When K2AgBr5 [I4mm] is calculated with MS1 (remark: doubtful), the electron effective mass m* is 0.53 m_e. When a nanosheet of MgSn3O4 [C2/m, No. 12] (1 layer) is calculated with rVV10, the electron effective mass m* is 0.78 m_e. When KLaHfZrO6 [Cm, No. 8] is calculated with vdW-DF2, the electron effective mass m* is 0.57 m_e. When Hf2SSe3 [P2/m, No. 10] is calculated with HSE06+D3, the electron effective mass m* is 0.47 m_e. We ran DFT-LDA on Zr4SeS7 [R3m, No. 160] (remark: doubtful: the gap is so narrow that the bands may be inverted) and found that its electron effective mass m* is 0.24 m_e. We ran rVV10 on a nanosheet of zirconium(IV) sulfide [R-3m, No. 166] (4 layers) and found that its electron effective mass m* is 0.48 m_e. We ran rMGGAC on YSbO3 [R3m] and found that its electron effective mass m* is 0.68 m_e. We ran r²SCAN on Cu2InAlS4 [I-42m] and found that its electron effective mass m* is 0.20 m_e.